We ran rev-vdW-DF2 on the transition state for diffusion of B into the Al-terminated γ-TiAl(110) surface (indices of the four-atom cell, 1.5 B atoms/nm², between its most stable site on the surface and that up to 2.15 Å deep) and found that its height of B above the clean surface's top atoms is -1.92 Å, its distance from B to the nearest Al is 2.01 Å, its distance from B to the nearest Ti is 2.02 Å and its Bader charge of B is -2.35 e.
When subsurface interstitial B in the TiN(100) slab (B coverage of 1.4 atoms/nm², most favorable site 2.15 to 4.3 Å beneath the surface) is calculated with rev-vdW-DF2, the height of B above the clean surface's top atoms is -3.42 Å, the distance from B to the nearest N is 1.52 Å, the distance from B to the nearest Ti is 1.96 Å and the Bader charge of B is 1.57 e.
When interstitial boron just below the Si/Ti-terminated (210) surface of TiSi (axes b < c < a, 1.0 B atoms/nm², most stable site 2.15 to 4.3 Å deep) is calculated with rev-vdW-DF2, the height of B above the clean surface's top atoms is -3.93 Å, the distance from B to the nearest Si is 1.98 Å, the distance from B to the nearest Ti is 2.11 Å and the Bader charge of B is -1.74 e.